{"compound": "H elimination from adsorbed cyclo[C(CHCH₃)CHCHCHCH] to adsorbed cyclo[C(CHCH₂)CHCHCHCH] plus adsorbed H on the Al-terminated NiAl(100) surface", "method": "harmonic transition-state theory on r²SCAN+rVV10//rev-vdW-DF2", "remark": "the same calculation in rev-vdW-DF2 missed its lab check on barriers; the barrier may be too low, as DFT didn't follow the whole path", "200 °C forward rate constant, log10(k/s⁻¹)": 2.8, "300 °C forward rate constant, log10(k/s⁻¹)": 4.5, "400 °C forward rate constant, log10(k/s⁻¹)": 5.7, "log10 of the backward rate constant in site⁻¹ s⁻¹ at 300 °C and unit coverages": 0.0, "log10 of the reactive uptake coefficient per gas-surface collision at T = 300 °C": 0.0}
{"compound": "the gas-phase reaction LaCp2(SiH3) → LaCp2 + SiH3", "method": "PBE0-D3(BJ)", "remark": "not checked against measurements", "reaction entropy at a temperature of 298 K and a pressure of 1 bar [J/(mol K)]": 160}
{"compound": "4H-carborundum", "space_group": "P6₃mc, hexagonal", "system": "chlorine-beryllium pair (Cl_C–Be_Si), 4H polytype, +1 charge state, at the C site with 4 Si neighbors at 1.89 Å and the Si site with 4 C neighbors at 1.89–1.90 Å", "method": "r²SCAN", "avg. Bader charge (2 C sites, 2.2 Å from defect center) [e]": -2.76, "Bader atomic charge at a single C site (distance to defect centre: 2.3 Å) [e]": -2.76, "avg. Bader charge (2 Si sites, 2.8 Å from defect center) [e]": 2.71, "Bader atomic charge at a single Si site (distance to defect centre: 2.9 Å) [e]": 2.72, "avg. Bader charge (4 Si sites, 3.1 Å from defect center) [e]": 2.74, "avg. Bader charge (2 C sites, 3.3 Å from defect center) [e]": -2.73}
{"compound": "encounter complex in the gas-phase protolytic reaction of Ti(OH)₂F₂ with H₂O yielding Ti(OH)₃F and HF", "system": "total electron spin 0", "method": "r²SCAN-D4//ωB97X-D3(BJ)", "remark": "not checked against measurements", "relative enthalpy ΔH at 298 K (isolated reactants taken as zero) [kJ mol⁻¹]": -43.4}
{"compound": "clean (110)-oriented GaAs surface", "system": "surface As atom (bonded to 3 Ga, and to Si of the adsorbate; 0.3 Å below the adsorbate-free surface's top heavy atom) beside the adsorbed product of the step SiH3(NiPr2) → SiH3* + NiPr2*, coverage = 0.74/nm2", "method": "r²SCAN+rVV10", "remark": "the product may have lower forms", "shortest As-Ga bond distance [Å]": 2.43, "largest bonded As–Ga distance [Å]": 2.62, "bond length between surface As and adsorbate Si [Å]": 2.35}
{"compound": "diamond cubic Si", "space_group": "Fd-3m", "system": "Ga on Si's site next to interstitial Cr, charge 0, spin 5/2, about C3v symmetry, nucleus: Si with 4 Si at 2.32 to 2.42 Å and 1 Cr at 2.50 Å, 2.5 Å from the atom with the most spin, mean of 3 alike", "method": "DD-PBE0 on HSE06 geometries", "remark": "the isotropic part lacks core polarization", "isotropic hyperfine interaction with the ²⁹Si nucleus [MHz]": 7.79, "axial spin-dipolar term b of the ²⁹Si A-tensor (A∥ = a_iso + 2b) [MHz]": 0.86}
{"compound": "Si₃N₄ on polar-face Al₀.₂₅Ga₀.₇₅N", "system": "interstitial H (charge -1; 2.6 Å into the Al0.25Ga0.75N from the interface at the metal face (0001) of Al0.25Ga0.75N; nearest its centre are H at 0.0 Å, Al at 1.8 Å and Al at 1.8 Å) in a stack", "method": "PBEsol on HSE06 geometries", "remark": "atoms' shifts narrowly missed their lab check; one small model of the interface", "defect-induced initial-state N 1s CLS of a single atom at 2.4 Å from the centre of the defect [eV]": -0.65, "average initial-state Ga 2p BE shift due to the defect for 3 atoms 2.6 Å from its center [eV]": -0.35, "average initial-state Ga 2p BE shift due to the defect for 4 atoms 3.7 Å from its center [eV]": -0.45}
{"compound": "O₃(ads) on clean Cu(110)", "system": "molecular adsorption, coverage 0.93 nm⁻²", "method": "r²SCAN+rVV10", "remark": "at best metastable, as a reacted form is lower in r2SCAN+rVV10", "minimum O-Cu distance between adsorbate O and surface Cu [Å]": 1.93, "largest change in oxygen-oxygen bond length on adsorption [Å]": 0.179}
{"compound": "gas-phase ligand exchange Pt(CH3)3Cp + AlCl3 → Pt(CH3)2CpCl + Al(CH3)Cl2", "method": "r²SCAN-D4//ωB97X-D3(BJ)", "remark": "not checked against measurements", "molar reaction enthalpy ΔrH at T = 298 K [kJ mol⁻¹]": 67.3}
{"compound": "vanadium disilicide", "space_group": "P6₂22, hexagonal", "system": "migration of the bromine interstitial, minimum-energy state with Br replacing and expelling an Si atom, at the highest saddle for diffusion within the (001) plane, 3 V and 2 Si around Br, displaced host Si", "method": "r²SCAN", "remark": "rough, from a coarse k-mesh", "relaxation volume [Å3]": 34.9}
{"compound": "amorphous indium gallium oxide with an atomic In:Ga ratio of 1:1", "system": "O atom (bonded to 3 In and 1 Ga; 3.36 Å from the defect) at an O vacancy with one H 2.1 Å away (charge -1; as H on metal; the missing O was bonded to 1 In and 2 Ga; the metals nearest to the vacant site are Ga at 1.4 Å, In at 1.7 Å, Ga at 2.5 Å, Ga at 3.4 Å and Ga at 3.4 Å)", "method": "LAK on r²SCAN geometries", "remark": "such values missed their lab check; a learned potential made the glass; the structure isn't a minimum in HSE06; metals trap two of the electrons, and in HSE06 such forms are almost never as stable as charge +1", "¹⁷O NMR quadrupolar coupling parameter C_Q [MHz]": 1.62}
{"compound": "beta-trisilicon tetranitride", "system": "silicon-carbon pair (Si_N–C_N), q = +1, S = 1/2, 3-fold and 3-fold coordinated N sites with mean Si–N distances of 1.73 and 1.73 Å, approximate C1 symmetry", "method": "r²SCAN on HSE06 geometries", "remark": "this charge is never the stable one", "net spin magnetization summed over all C sites [electrons]": 0.00, "net spin magnetization summed over all N sites [electrons]": 0.42, "net spin magnetization summed over all Si sites [electrons]": 0.58}
{"compound": "bare Ru(0001) slab", "system": "surface Ru atom (bonded to 9 Ru, and to C and Ru of the adsorbate; level with the adsorbate-free surface's top heavy atom) beside reacted Ru(EtCp)2 (rearranged), coverage = 0.99/nm2", "method": "r²SCAN ΔSCF on r²SCAN+rVV10 geometries", "remark": "its lab check passed, but had no case like this; other products may be lower", "Ru 3d5/2 core-level binding energy relative to EF (calibrated against one experimental peak) [eV]": 279.76, "binding energy offset of the ruthenium 3d5/2 photoemission peak from the substrate's own peak [eV]": -0.23, "initial-state contribution to the substrate-referenced ruthenium 3d5/2 binding-energy shift [eV]": -0.20, "final-state component of the Ru 3d5/2 CLS (referenced to the substrate line) [eV]": -0.03}
{"compound": "O interstitial close to the Si(001)/Al₂O₃ interface", "system": "1.9 Å into the Si from interface 2, the lower (001) face of Si against Al2O3, bonded to 2 Si at charge 0, bonded to 2 Si at charge -2, Fermi level at the VBM of Si, against O2 molecules", "method": "r²SCAN", "remark": "one site in one model; its rebonding leaves an atom further out short of a bond; its depth differs with its charge; not checked against measurements", "ΔEf, charge state -1 [eV]": -2.51}
{"compound": "amorphous In-Ga-Zn oxide (In:Ga:Zn = 4:1:1)", "system": "O atom (neighbours In at 2.10 Å (which has 4 O), Zn at 2.13 Å (5 O), In at 2.27 Å (6 O), In at 2.29 Å (4 O); 3.31 Å from the defect) at an O vacancy with one H 3.5 Å away (charge 0; as H on metal; the missing O was bonded to 2 In, 1 Ga and 1 Zn; the metals nearest to the vacant site are Zn at 1.9 Å, In at 1.9 Å, Zn at 2.7 Å, In at 2.7 Å and In at 3.5 Å)", "method": "r²SCAN", "remark": "a learned potential made the glass; it may ionize in a larger cell; this form is never the stable one in HSE06", "local s spin magnetization inside the PAW sphere [electrons]": 0.007, "atomic p spin population (PAW sphere) [electrons]": 0.049}
{"compound": "amorphous indium gallium oxide with an atomic In:Ga ratio of 1:5", "system": "O atom (bonded to 1 In and 2 Ga at 1.84 to 2.10 Å), non-defective cell, melt-quench realization 4", "method": "LAK on r²SCAN geometries", "remark": "such values missed their lab check; a learned potential made the glass", "¹⁷O NMR quadrupolar coupling parameter C_Q [MHz]": 4.14}
{"compound": "oxygen vacancy (V_O) in amorphous indium aluminum zinc oxide with In:Al:Zn = 3:1:2", "system": "mean over 5 sampled sites, local environment of O: 3 In + 1 Zn", "method": "HSE", "remark": "a learned potential made the glass; not checked against measurements; the RPA puts such levels lower in energy; some of its traps are shallow in r2SCAN, and may ionise in a larger cell", "+2/0 charge transition level below the conduction-band edge, without any site change between charge states [eV]": 0.07}
{"compound": "loss of one H atom from adsorbed CNH to the Si/Ti-terminated Ti₅Si₃(0001) surface, leaving CN* and H*", "method": "harmonic transition-state theory on r²SCAN+rVV10//rev-vdW-DF2", "remark": "the same calculation in rev-vdW-DF2 missed its lab check on barriers; run without spin, with rev-vdW-DF2's change with spin added; the program warned about an electronic state", "log10 of the backward rate constant in site⁻¹ s⁻¹ at 300 °C and unit coverages": 3.8}
{"compound": "hydroxylated (-111) surface of monoclinic HfO₂ with 2.3 terminal OH/nm² and 2.3 bridging OH/nm²", "system": "band of the O-H stretch of OH bonded to Hf (one mode per cell) at the reacting site before the step O-H* + Si(nPr)Cl3 → O-Si(nPr)Cl2* + HCl, cell covering 1.3 square nanometres", "method": "r²SCAN+rVV10", "average length of the stretching bonds [Å]": 0.961, "Cartesian force constant of the bonded pair projected onto the bond axis [eV/Å²]": 49.7}
{"compound": "amorphous multicomponent oxide with In, Ga and Zn cations in a mole ratio of 2:1:2", "system": "O atom (bonded to 1 In, 1 Ga and 2 Zn at 1.88 to 2.23 Å), non-defective cell, melt-quench realization 5", "method": "r²SCAN with semicore states", "remark": "such values missed their lab check; a learned potential made the glass", "¹⁷O NMR quadrupolar coupling parameter C_Q [MHz]": -2.33}
{"compound": "diffusion of the Si vacancy along the coincidence interface of tetragonal WSi2(110) with Si-terminated 3C-SiC(111)", "system": "4:9 surface unit cells, twist angle 0.2°, in-plane strain in SiC of -1.7% and -2.5%", "method": "RPBE", "remark": "the same calculation in r2SCAN missed its lab check; an idealized interface", "migration barrier in the easiest direction minus the bulk's, plus the segregation energy [eV]": 0.28}
{"compound": "rhodium aluminide", "space_group": "Pm-3m, cubic", "system": "[110] tensile deformation with full transverse and shear relaxation", "method": "r²SCAN", "remark": "past the first instability in r2SCAN", "volume strain εV in tension at ε = 25% [%]": 16.4, "volume strain εV in tension at ε = 27.5% [%]": 18.3, "volume strain εV in tension at ε = 30% [%]": 20.2}
{"compound": "Ru(0001)–amorphous SiO₂–Ru(0001) junction with O added at an areal density of 1.1 nm⁻²", "system": "O atom (bonded to 1 Si at 1.57 Å and 1 La at 2.19 Å with an angle of 148°; bonded to the added La; 3.7 Å into the amorphous SiO2 from the electrode's outer plane) at La on Si's site (2.8 Å into the amorphous SiO2 from the electrode's outer plane) in a stack", "method": "r²SCAN ΔSCF", "remark": "atoms' shifts narrowly missed their lab check; one small model of the interface; the shift's zero is unsure by a few tenths of an eV", "O 1s core-level shift (CLS) referenced to the average binding energy 3 to 5.5 Å from the metal in amorphous SiO₂ with the defect absent [eV]": -2.07}
{"compound": "hydroxylated wurtzite ZnO(10-10), with 3.0 terminal OH, 3.0 bridging OH and 3.0 H2O per nm²", "system": "etch step *Zn + *OH + HF(g) + HF(g) → *Zn-F + HF(g) + H2O(g) (HF turning OH into H2O, with a second HF as the proton's relay), computational cell spanning 1.34 nm² in the surface plane", "method": "HSE06-D3(BJ)//r²SCAN+rVV10", "theoretical band gap of the thin slab before the reaction step, including surface states [eV]": 3.11, "vacuum-aligned HOMO level of the starting slab [eV]": -6.80, "E_LUMO − E_vac of the slab before reaction [eV]": -3.69, "theoretical Eg (thin slab with surface states, after the step, any gaseous product desorbed) [eV]": 3.11, "vacuum-referenced energy of the slab's highest occupied state after reaction and desorption of any volatile product [eV]": -7.08, "lowest unoccupied energy level of the slab relative to vacuum after the reaction step and removal of any gaseous product [eV]": -3.97}
{"compound": "bare m-ZrO₂(-111) surface", "system": "C atom (in C3H8N; bonded to 3 H and N) of the adsorbed product of the step Hf(NEtMe)4 → Hf(NEtMe)3* + NEtMe*, coverage = 0.75/nm2", "method": "HSE06 ΔSCF on r²SCAN+rVV10 geometries", "remark": "not checked against measurements; the product may have lower forms", "core-level C 1s binding-energy shift relative to C bonded to 3 H and N in gaseous Hf(NEtMe)4, a mean over 4 such atoms [eV]": -0.77}
{"compound": "the reaction Hf(NH2)F2* → Hf(HF)(NH)F* on Hf/N-terminated HfN(100)", "method": "rev-vdW-DF2", "remark": "this method missed its lab check; no saddle, and the path may rise further", "peak energy of the proposed reaction pathway with respect to the adsorbed reactant [eV]": 2.72}
{"compound": "Ir(C₂H₄)₂(O2C5H7) adsorbed on Al-precovered Ir(111) at 11.2 Al nm⁻²", "system": "1.61 nm² cell, acac: acetylacetonate", "method": "rev-vdW-DF2", "remark": "the surface itself rearranges; an adsorbed state may be short-lived; the search may have missed a lower arrangement of the layer", "iridium–oxygen bond length in the adsorbate [Å]": 2.11}
{"compound": "excess Zr atom in non-crystalline HfO₂", "system": "q = +4, cell-to-cell mean", "method": "DD-PBE0 on r²SCAN geometries", "remark": "not checked against measurements; a learned potential made the glass; a saddle is unconfirmed; a lower path may be missing", "ΔE‡ for 10 Å migration from the lowest-energy site [eV]": 5.88}
{"compound": "adsorbate-free Co(0001) surface", "system": "ordered monolayer of the phosphonic acid C6H6F9O3P (R-PO(OH)2 → RPO3H* + ½ H2, R = 1H,1H,2H,2H-perfluorohexyl)", "method": "r²SCAN+rVV10 on rev-vdW-DF2 geometries", "remark": "this kind of calculation missed its lab check", "packing density with the lowest energy per molecule among 2.72, 3.17 and 3.81 [molecules/nm²]": 3.81}
{"compound": "indium(III) phosphide", "space_group": "F-43m, cubic", "system": "In-site Ge at the 30° P-core Shockley partial, Burgers vector 1/6⟨112⟩, line along ⟨110⟩, glide plane (111), core structure: glide set, with its core atoms paired along the line, one defect per 16.7 Å of line", "method": "HSE06 on r²SCAN geometries", "remark": "not checked against measurements; includes the potential of a charged line, which depends on the cell", "(+1/-1) transition level above the bulk valence band maximum for the defect at the dislocation core [eV]": 1.09}
{"compound": "anatase titania", "space_group": "I4₁/amd, tetragonal", "system": "substitutional yttrium on the titanium site (Y_Ti)", "method": "r²SCAN with HSE06 band edges", "remark": "this method missed its lab check on levels", "zero-phonon line for electron capture in charge state 0 [eV]": 2.79, "relaxation energy for electron capture in charge state 0 [eV]": 1.37, "average phonon energy for electron capture in charge state 0 [meV]": 56, "lower limit on the Huang–Rhys factor for electron capture by a center of charge 0": 24.4, "classical barrier for electron capture by multiphonon emission at a center of charge 0 [eV]": 0.37, "emission bandwidth at 300 K for electron capture by a center of charge 0 [eV]": 0.73}
{"compound": "α-cristobalite SiO₂(101) surface with 4.9 single silanol groups per nm²", "system": "C atom (in a molecule with no bond to the surface; bonded to H and 2 C; one of 5 alike) of intact adsorbed PhSH, coverage = 0.61/nm2", "method": "HSE06 ΔSCF on r²SCAN+rVV10 geometries", "remark": "not checked against measurements", "core-level C 1s binding-energy shift (relative to C bonded to H and 2 C in gaseous PhSH, a mean over 5 such atoms) [eV]": -0.10}